{"compound": "F6In2MnZn", "space_group": "Fm-3m, no. 225", "system": "under biaxial strain of +2% in the (110) plane", "method": "HSE06", "largest atomic spin magnetic moment [μ_B]": 4.489, "strain-induced change in total energy [meV atom⁻¹]": 3.600, "average in-plane stress (σxx + σyy)/2 (tensile > 0) [GPa]": 1.896}
{"compound": "Al4Rh3Ru", "space_group": "Pmmm, no. 47", "method": "HSE06", "DOS near EF (about ±0.2 eV) [states/eV per atom]": 0.136, "Hill shear modulus [GPa]": 133.2, "Hill Young's modulus EH [GPa]": 332.9, "Hill-averaged Poisson ratio": 0.250, "polycrystalline longitudinal sound velocity [km s⁻¹]": 6.964, "vt (polycrystal) [km s⁻¹]": 4.021}
{"compound": "AuNiTi2", "space_group": "P4mm, no. 99", "method": "LDA", "remark": "doubtful: it includes the strain energy of another functional's geometry", "enthalpy of formation [eV per atom]": -0.40}
{"compound": "Sr2Nb2O7", "space_group": "C2/m", "system": "on the lattice of Ca2Nb2O7", "method": "HSE06", "calculated minimum direct band gap [eV]": 5.809, "measured": "unstrained Sr2Nb2O7 (layered perovskite, Cmc21): band gap 3.9 eV"}
{"compound": "Au2BaSeSiTe3", "space_group": "P1, no. 1", "system": "under uniaxial strain of +1.6% in the [100] direction", "method": "HSE06", "longest Te–X distance (X = first-shell neighbor) [angstrom]": 2.607, "mean lateral strain ε_lat [%]": -0.424}
{"compound": "In2AlGaSe4", "space_group": "P1", "system": "-0.8% biaxial strain in the (001) plane", "method": "PBEsol", "remark": "doubtful", "mean electronic dielectric constant ε∞": 12.24, "static refractive index n(0) averaged over directions": 3.498}
{"compound": "AlAu2CaMg", "space_group": "I-4m2, no. 119", "method": "BEEF-vdW", "DOS near EF (about ±0.2 eV) [states/eV per atom]": 0.503}
{"compound": "NbNiSi", "space_group": "P4/nmm, no. 129", "method": "r²SCAN", "DOS near EF (about ±0.2 eV) [states/eV per atom]": 0.785, "Drude plasma energy ħω_p averaged over directions [eV]": 4.241, "basal-plane Drude plasma energy ħω_p [eV]": 3.529, "free-carrier plasma energy in the c direction [eV]": 5.391, "orientationally averaged ρλ figure of merit [10⁻¹⁶ Ω m²]": 10.03, "ρ0λ within the basal plane [10⁻¹⁶ Ω m²]": 13.75}